First-principles data

Task: estimate the HSE06 ΔSCF on r2SCAN+rVV10 geometries result for a C atom (bonded to 3 H and C; one of 2 alike) of intact adsorbed AlMe2(OiPr) on low-cristobalite SiO₂ (101) facet terminated by single silanols at 4.9/nm² (surface concentration Γ = 0.61 nm⁻²) (remark: its lab check passed, but had no case like this).
Answer: BE(C 1s) relative to E_vac of the surface prior to adsorption (single-line experimental calibration) 290.06 eV

Q: What does PBEsol ΔSCF on r2SCAN+rVV10 geometries give for a C atom (in C2H6N; bonded to 3 H and N; one of 4 alike) of the adsorbed product of the step Ti(NMe2)3* → Ti(NMe2)2* + NMe2* (earlier: Ti(NMe2)4 dissociates at its bond to NMe2) on clean Ru(0001) (surface concentration Γ = 0.99 nm⁻²) (remark: its lab check passed, but had no case like this; the product may have lower forms)?
A: The C 1s BE (vs. EF, one-point calibration to experiment) is 285.30 eV.

Task: estimate the r2SCAN ΔSCF on r2SCAN+rVV10 geometries result for a C atom (bonded to 3 H and N; one of 2 alike) of intact adsorbed 1,3-dimethylimidazol-2-ylidene on amorphous Al₂O₃ bearing 7.2 OH groups per square nanometer (surface concentration Γ = 0.90 nm⁻²) (remark: one small patch, and a learned potential made the glass; the surface is metastable, as it has a lower form).
Answer: BE(C 1s) relative to E_vac of the surface prior to adsorption (single-line experimental calibration) 291.74 eV

Q: What does PBEsol ΔSCF on r2SCAN+rVV10 geometries give for a C atom (bonded to O and 2 C, and to Si of the surface) of intact adsorbed acetone on pristine p(2×2)-reconstructed Si(100) with buckled dimers (surface concentration Γ = 0.85 nm⁻²)?
A: The BE(C 1s) relative to E_vac of the surface prior to adsorption (single-line experimental calibration) is 290.55 eV.